formula, symmetry, method, density of states effective mass for electrons [m₀], effective density of states at the conduction band edge at 300 K [cm^-3], gap to the next-higher conduction band in the same spin channel [eV], effective mass (holes) [m₀], in-plane hole mass [m₀], hole DOS effective mass [m₀]
Ni(H2PO4)2·2H2O, #14, r²SCAN+U+rVV10, 19, 2.1e+21, 0.08, 4.2, 3.1, 5.7